Computed values

Calculations on bulk diffusion of Mn in Cu with rev-vdW-DF2 (remark: the same calculation in r2SCAN missed its lab check) yield an energy of Mn in the substitutional position above its ground-state configuration there of 0.00 eV and an energy difference between the substitutional Mn–vacancy pair on Cu sites and the most stable state of Mn there of 1.11 eV.
Calculations on the etch step *WBr4 + *Br → WBr5(g) (the W is an adatom, and takes Br from the terrace) on W(110) at a terrace loading of 3.5 Br/nm² (1.13 nm² slab cell) with r2SCAN+rVV10 (remark: not checked against measurements; a structure isn't fully relaxed; other bonds change too; the open-shell product is less sure) yield an E_des of the product from its lowest-energy adsorbed state found of 6.53 eV.
With B3LYP-D4/C-PCM with 12 explicit outer waters, we obtain for the aqueous [Hg(C3H2O4)(OH)(H2O)2]⁻ ion (seesaw, singlet, ligand bound by 1 carboxyl O; ligand, in any protonation state: malonate) (remark: a structure keeps a stray imaginary mode) an average distance from mercury to the coordinated carboxyl oxygen of 2.073 Å, an average mercury–hydroxide bond distance of 2.033 Å, an average mercury–water bond length of 2.718 Å, a number of solute–H···OH₂ hydrogen bonds to the outer waters of 3 and a number of HOH···solute hydrogen bonds from the outer waters of 7.
With optB86b-vdW on r2SCAN geometries, we obtain for germanium impurity atoms dissolved in NV2 (space group P-31m) (element-rich limits at μi = μi(pure element) or where a vacancy formation energy reaches zero, other compounds neglected) (remark: the same calculation in r2SCAN missed its lab check; this route is in doubt) an activation energy for V-vacancy-mediated diffusion at equilibrium under V-rich conditions, referenced to the most stable site of 5.34 eV and an activation energy for V-vacancy-mediated diffusion at equilibrium under N-rich conditions, referenced to the most stable site of 3.43 eV.
Calculations on an O atom (bonded to 3 Ga; 3.66 Å from the defect) at interstitial H (charge -1; as H on metal; nearest metals Ga at 1.5 Å, Ga at 2.2 Å, Ga at 2.7 Å, Ga at 2.8 Å and Ga at 2.9 Å) in Ga2O3 in the amorphous phase with HSE06 on r2SCAN geometries (remark: such values missed their lab check; a learned potential made the glass; usually not the lowest form at this charge) yield a C_Q(¹⁷O) of 6.15 MHz.
Calculations on an In substitutional next to a monovacancy in α-Ge (at the measured lattice, charge -2, spin 1/2, about C2h symmetry, nucleus: Ge with 4 Ge at 2.44 to 2.45 Å, 4.13 Å from the atom with the most spin, mean of 4 alike, the lower in isotropic coupling's size of 2 such) with PBEsol on HSE06 geometries (remark: probably depends on the cell's size; sensitive to the k-mesh; the isotropic part lacks core polarization) yield a ⁷³Ge isotropic HF parameter a of -2.54 MHz and a ⁷³Ge anisotropic hf coupling A_aniso (A∥ = A_iso + 2A_aniso) of -1.17 MHz.
With PBEsol on HSE06 geometries, we obtain for Hf-site Pt in ordered Hf0.5Zr0.5O2 (space group Pc) (polar orthorhombic phase, Hf and Zr in alternate (001) planes, charge +1, spin 1/2, about C1 symmetry, nucleus: Zr with 7 O at 2.01 to 2.38 Å, 2.38 Å from the atom with the most spin) (remark: hardly checked against measurements for such a metal; the isotropic part lacks core polarization) a Zr-91 spin-dipolar hyperfine constant A_dip (A∥ = A_iso + 2A_dip) of 0.19 MHz.
With DFT-r2SCAN, we obtain for layered hexagonal (held flat) AlN with Zn on 16.7% of the cation sites and Si on 16.7% of the cation sites (clamped to the wurtzite phase's (0001) plane at +1% biaxial strain, one quasi-random Al32Zn8Si8N48 cell) (remark: not checked against measurements) a ΔE vs. wurtzite film of 449.6 meV per formula unit.
With r2SCAN with half a core hole, we obtain for an O atom (neighbours Ga at 1.84 Å (which has 4 O), Zn at 1.94 Å (4 O), In at 2.12 Å (5 O)) in InGaZnO4 in a low-density amorphous state at 4.75 g/cm³ (non-defective cell, melt-quench realization 8, spectrum broadened by 1 eV, photon energies calibrated using the experimental ZnO peak) (remark: not checked against measurements; a learned potential made the glass) a σ_peak (O K-edge absorption, 1st of 2 peaks) of 0.70 Mb and an O K-edge XAS intensity at the top of peak 2 of 2 (as a cross section) of 1.15 Mb.
With harmonic transition-state theory on rev-vdW-DF2, we obtain for the reaction Cu(P(CH3)3)(acac)* → Cu(CH3C(O)CHC(CH2)O)(P(CH3)3)* + H* on Al-terminated θ-CuAl2(001) precovered with 16.4 H per nm² (1.83 nm² cell, acac: acetylacetonate) (remark: this method missed its lab check on clean surfaces' barriers; the surface itself rearranges; a bond is so stretched that an adsorbate may be little more than its pieces; the layer rearranges into a higher form than its reference, and a lower one may exist; an adsorbed state may be short-lived; it may split as it lands; may include a further rebuilding of the surface; a lower path, on which other bonds change too, may exist; may be too fast, as any rise to the separated fragments isn't counted) a log10 k_fwd (s⁻¹) at 200 °C of -5.7, a log10 k_fwd (s⁻¹) at 300 °C of -2.4 and a log10 k_fwd (s⁻¹) at 400 °C of -0.1.
With HISS, we obtain for a S substitutional next to a Te substitutional in diamond cubic Si (space group Fd-3m) (total magnetic moment 0 μB for q = +2 and 1 μB for q = +1) (remark: this method missed its lab check) a (2+/+) double donor level above the valence band of 1.09 eV and a (2+/+) double donor level below the conduction band of 0.33 eV.
With PBEsol + Landauer transport, we obtain for Mn at the Σ17 (530)[001] symmetric tilt grain boundary in bcc Mo (substituting for Mo, 3.46 solute atoms per nm²) (remark: the same calculation in r2SCAN missed its lab check on pure metals' clean boundaries; what a magnetic solute adds depends strongly on the functional; the functionals differ on the solute's moment; may not be converged; its magnetic state is unsure) a spin-up channel area-specific resistance of 1.51 fΩ m² and a RA_↓ of 1.51 fΩ m².